Computed values

r2SCAN on r2SCAN+rVV10 geometries gives an O atom (in a molecule with no bond to the surface; bonded to C and Si; accepting an H bond from O; one of 4 alike) of intact adsorbed Si(OEt)4 on α-cristobalite SiO₂(101) with 4.9 Q³ silanols/nm² (areal coverage of 0.61 per square nanometer) a ground-state partial charge on O from Bader analysis of -1.38 e, a Q_Bader of O (final state, incl. core-hole charge) of -0.77 e, a gain in QTAIM electron population of the adsorbate due to the core hole (exaggerates the charge transfer) of 0.05 and a peak-to-peak variation of the initial-state oxygen 1s shift among like atoms of 0.20 eV.